Computed values

r2SCAN ΔSCF on HSE06 geometries gives a Si atom (bonded to 1 F at 1.61 Å and 3 Si at 2.31 to 2.37 Å; bonded to the added F; 0.9 Å into the Si from the interface) at a Si dangling bond (backed by three Si, a centre of the Pb family) with added F (charge 0; 0.5 Å into the Si from the interface) in a stack of SiO2/Si(001) (model 3) (remark: atoms' shifts narrowly missed their lab check; one small model of the interface; the frozen core made Si's shifts 12% too large in test molecules) a ΔBE (Si 2p, same atom, with defect minus without) of 0.97 eV. HSE06 ΔSCF on r2SCAN geometries gives the Si_i–In_Si center in c-silicon (charge +1, atom: Si with 1 In at 2.49 Å and 9 Si at 2.59 to 3.00 Å, part of the defect) (remark: such values missed their lab check; one k-point can split like atoms by about 0.3 eV; the frozen core may make Si's shifts 10 to 20% too large) a Si 2p core-level shift relative to the perfect crystal of 1.18 eV. PBEsol ΔSCF on HSE06 geometries gives a Si atom (bonded to 4 O at 1.53 to 1.69 Å; 1.5 Å from the defect's centre; 3.7 Å into the amorphous SiO2 from the interface at the Si face (0001) of 4H-SiC) at an O dangling bond (backed by one Si) (charge -1; 3.4 Å into the amorphous SiO2 from the interface at the Si face (0001) of 4H-SiC) in a stack of SiO2 on 4H-SiC(0001) and (000-1) (remark: atoms' shifts narrowly missed their lab check; one small model of the interface; the frozen core made Si's shifts 12% too large in test molecules) a ΔBE (Si 2p, same atom, with defect minus without) of -2.31 eV, an initial-state contribution to the Si 2p core-level shift relative to the same atom without the defect of -2.23 eV and a core-hole screening contribution to the Si 2p shift with respect to the same atom in the absence of the defect of -0.08 eV. HSE06 ΔSCF on r2SCAN geometries predicts that a Si_i center in 4H-silicon carbide (4H polytype, charge +2, atom: Si with 4 C at 1.82 to 2.00 Å and 1 Si at 2.36 Å, bonded to the defect's own Si) (remark: such values missed their lab check; the frozen core may make Si's shifts 10 to 20% too large) has a Si 2p XPS chemical shift vs. the equivalent site in the defect-free crystal of 1.55 eV and a Si 2p core-level binding energy shift relative to the average over Si sites in the perfect crystal of 1.53 eV.